When wurtzite SnC (space group P63mc) is calculated with PBEsol, the cell length a is 3.554 Å, the lattice constant c is 5.817 Å, the mass density is 6.824 g/cm3, the avg. NN distance rNN is 2.176 Å and the mean separation ⟨d⟩ between tin and its 4 closest neighbors is 2.178 Å.
When the (11-20) facet of Cu1 Ga2 N4 Si1 (space group P-6m2) (8.0-Å-thick slab) is calculated with PBEsol, the average DOS within approximately ±0.2 eV of the Fermi level is 0.224 states/eV per atom.
When Cs3RbGa4S8 (space group C2) is calculated with PBE+D3, the hole conductivity effective mass (directional harmonic mean) is 2.071 m₀ and the energy relative to the composition-weighted average of CsGaS₂ and RbGaS₂ in their C2/c forms is 2.085 meV atom⁻¹.
When chalcopyrite MgSnAs₂ (space group I-42d) is calculated with HSE06, the computed largest spacing between adjacent energy levels near the Fermi level is 1.332 eV and the computed HOMO-LUMO gap is 1.332 eV.
We ran PBEsol on C1 N1 Ti1 V1 (space group R3m) and found that its formation energy per atom is -1.2 eV atom⁻¹.
We ran LDA on Li incorporated on the Ba sublattice (Li_Ba) in cubic BaZrO₃ (1/7 substitution) and found that its substitution energy is 5.0 eV.
We ran HSE06 on Fe incorporated on the Mn sublattice (Fe_Mn) in rutile MnF₂ (1/8 substitution) and found that its computed HOMO-LUMO gap is 3.594 eV, its cell spin magnetic moment is 1 μ_B and its maximum site-projected spin moment is 4.632 μ_B.
When Au1 Pt1 (space group P-6m2) is calculated with WC (remark: doubtful: it includes the strain energy of another functional's geometry), the formation energy per atom is 0.1 eV atom⁻¹.
When Mg substituting for Au (next to 8 Cu and 4 Pd) in PdAu2Cu5 (space group P4/mmm) (1 in 8) is calculated with r2SCAN, the average DOS within approximately ±0.4 eV of the Fermi level is 0.272 states/eV per atom.
We ran PBEsol on Hg incorporated on the In sublattice (Hg_In) in In2 N7 Sc5 (space group Immm) (1/4 substitution) and found that its cell length a is 3.224 Å, its b is 4.536 Å, its lattice constant c is 22.41 Å, its mean dopant–neighbour distance over the 6 closest atoms is 2.402 Å and its relative change in volume per atom is 0.886 %.
We ran PBE on Ga substituting for Zn (site 1 of 2) in MgZnO2 (space group C2/m) (1 in 9) and found that its computed largest spacing between adjacent energy levels near the Fermi level is 2.086 eV and its computed HOMO-LUMO gap is 0.000 eV. In the lab, Mg0.5Zn0.5O (alloy) shows a band gap of 4.5 eV (film).
When Al5InGa2Te3Se5 (space group Pm) is calculated with r2SCAN+D3(BJ), the hole conductivity effective mass (directional harmonic mean) is 0.398 m₀ and the energy relative to the composition-weighted average of In₆Ga₂Te₃Se₅ and Al₆Ga₂Te₃Se₅ in their Pm forms is -5.333 meV atom⁻¹.
When the (11-20) facet of ordered Ba₀.₅Ca₀.₅F₂ (space group R-3m) (8.3-Å-thick slab) is calculated with revPBE, the E_surf is 0.3 J/m2.
When ordered Hf₀.₅Zr₀.₅Cl₄ (space group P2) is calculated with LDA, the computed bandgap energy is 3.5 eV.
When the (111) surface of CoCu3 (space group Pm-3m) (8.2 Å film) is calculated with revPBE, the E_vac − EF is 4.3 eV.
We ran r2SCAN on a neutral Ga-on-Sc antisite defect (Ga_Sc) in Ga2 In1 Sc1 Se6 (space group P-3m1) (40 atoms per supercell, pure elements as reference) (remark: doubtful: it includes the strain energy of another functional's geometry) and found that its defect formation enthalpy ΔHf is 2.7 eV.
We ran MACE-MPA-0 (machine-learned potential) on the (0001) facet of As2 Cd2 Eu1 (space group P-3m1) (7.1-Å-thick slab) and found that its E_surf is 0.5 J/m2.
We ran PBEsol on As1 Ga1 In5 Sb5 (space group Cm) (remark: doubtful: it includes the strain energy of another functional's geometry) and found that its formation energy per atom is -0.1 eV atom⁻¹.
When a neutral W-on-Se antisite defect (W_Se) in Mo1 S2 Se2 W1 (space group P-6m2) (supercell size: 24 atoms) is calculated with rev-vdW-DF2, the mean outward displacement of first-shell atoms from the defect site is -0.053 Å and the maximum host-atom displacement is 0.072 Å.
When the (1 1 0) facet of L10 CoNi (5.1-Å-thick slab) is calculated with PBEsol, the average DOS within approximately ±0.2 eV of the Fermi level is 1.560 states/eV per atom, the near-EF spin polarization is -78.89 % and the maximum site-projected spin moment is 1.925 μ_B.
We ran SevenNet-0 (machine-learned potential) on the (1 0 0) facet of Nb1 O4 Ru1 (space group Cmmm) (13.0-Å-thick slab) and found that its E_surf is 1.1 J/m2.
We ran PBEsol on Pt1 S1 Se1 (space group P2₁/c) and found that its average volume per atom is 22 Å3/atom.
We ran PBE on the (0 0 1) facet of rock-salt ZnO (13.0-Å-thick slab) and found that its CBM depth below vacuum is 4.5 eV. In the lab, ZnO (P63mc) shows an electron affinity of 4.5 eV.
We ran PBE on Zr incorporated on the Hf sublattice (Zr_Hf) in C2 Hf1 Nb1 (space group Pmmm) (+0.8% equibiaxial strain in (100) ∥ cubic {110}, replacing 1 in every 8) and found that its cell length a is 3.216 Å, its b is 3.253 Å, its lattice constant c is 4.589 Å, its mean dopant–neighbour distance over the 6 closest atoms is 2.303 Å and its relative change in volume per atom is 0.126 %.